PBEsol ΔSCF on r2SCAN+rVV10 geometries run on amorphous HfO2 with 6.7 OH groups/nm², Si atom (bonded to 2 C and 2 Cl, and to O of the surface) of intact adsorbed SiMe2Cl2, areal coverage of 0.84 per square nanometer (remark: not checked against measurements; one small patch, and a learned potential made the glass; at best metastable, as a reacted form is lower; a bond of the surface opens) finished: core-level Si 2p3/2 binding-energy shift (relative to Si bonded to 2 C and 2 Cl in gaseous SiMe2Cl2) = -1.75 eV
HSE06 ΔSCF on r2SCAN+rVV10 geometries run on amorphous SiO2 with 4.1 OH groups/nm², Si atom (in a molecule with no bond to the surface; bonded to 2 C and 2 Cl) of intact adsorbed SiMe2Cl2, areal coverage of 0.69 per square nanometer (remark: not checked against measurements; one small patch, and a learned potential made the glass; the surface is metastable, as it has a lower form) finished: core-level Si 2p3/2 binding-energy shift (relative to Si bonded to 2 C and 2 Cl in gaseous SiMe2Cl2) = -0.34 eV
HSE06 ΔSCF on r2SCAN+rVV10 geometries run on bare Cu2O(111), Si atom (in SiH3; bonded to 3 H, and to O and Cu of the surface) of reacted SiH4 (split into SiH3 (on Cu and O) and H (on Cu)), coverage 0.81 per nm² (remark: not checked against measurements; another termination may be more stable; the surface is metastable, as it has a lower form; includes a rearrangement of the slab; other products may be lower) finished: ΔBE(Si 2p3/2) vs. gas-phase SiH4 (reference Si bonded to 4 H) = -0.57 eV
r2SCAN ΔSCF on r2SCAN+rVV10 geometries run on pristine (0001) facet of hexagonal-phase La2O3, Si atom (in Cl3Si; bonded to 3 Cl, and to O of the surface) of reacted SiCl4 (split into Cl3Si (on La and O) and Cl (on La)), areal coverage of 0.83 per square nanometer (remark: not checked against measurements; other products may be lower; a little less sure, as it converged slowly) finished: ΔBE(Si 2p3/2) vs. gas-phase SiCl4 (reference Si bonded to 4 Cl) = -2.01 eV, Si 2p3/2 final-state shift (screening part only) vs. Si bonded to 4 Cl in SiCl4(g) = -0.98 eV
PBEsol ΔSCF on r2SCAN+rVV10 geometries run on clean α-Al2O3(0001), Si atom (bonded to 3 O of the surface) of reacted SiCl2 (split into Si (on O) and 2 × Cl (on Al)), areal coverage of 0.73 per square nanometer (remark: not checked against measurements; other products may be lower) finished: ΔBE(Si 2p3/2) vs. gas-phase SiCl2 (reference Si bonded to 2 Cl) = -2.87 eV